Simulation summary

compound; space group; case; functional; result
B2Fe3U; P6/mmm, no. 191; -; M06-SX; electronic DOS in a window of about ±0.2 eV centered on the Fermi energy 0.132 states/eV per atom
AuCuInPd; Pmmm, no. 47; 3 GPa; DFT (r2SCAN); "electronic DOS in a window of about ±0.2 eV centered on the Fermi energy 0.359 states/eV per atom; average vF 7.892 10⁵ m/s"